Computed values

With DFT-LDA, we obtain for Fe1 Ni2 Pt1 (space group P4/mmm) a magnetic moment per atom of 1.13 μB per atom.
Calculations on α-Sr2VO4 (space group I4/mmm) with r2SCAN meta-GGA yield a mean density of states in a window of roughly ±0.2 eV centred on EF of 0.281 states/eV per atom, a spin polarization near the Fermi level of 96.90 % and a maximum site-projected spin moment of 0.857 Bohr magnetons.